DFT results

compound; symmetry; theory; theoretical band gap [eV]
Zr2Nb2CN3; No. 160; HSE06; 0.00
LiSn3BiTe5; No. 160; HSEsol; 0.51